Simulation summary

Calculations on K3NbS4 [Pnma] with r2SCAN and r2SCAN+rVV10 yield a high-frequency relative permittivity of 3.71, an ε_ion of 4.29, a refractive index (RI) of 1.93, a birefringence of 0.043, a sub-gap reflectivity R of 0.100 and an electronic polarizability α_e of 26.0 Å³ per formula unit.
Calculations on tetragonal Rb5Fe3O6 [I-42d] with r2SCAN+U and HSE06 yield a maximum piezoelectric energy-harvesting figure of merit (FOM) of 0.12 GPa.